Simulation summary

Q: What does SOGGA give for BaLaIr (space group P3m1, No. 156)?
A: The density of states N(E) averaged over approximately EF ± 0.2 eV is 0.458 states/eV per atom, the ⟨vF⟩ is 3.850 10⁵ m/s, the Drude ħω_p (rms average over x, y and z) is 2.587 eV, the in-plane Drude plasma frequency is 2.802 eV, the Drude plasma frequency for light polarized along c is 2.092 eV and the (ρλ)_avg over directions is 36.59 10⁻¹⁶ Ω m².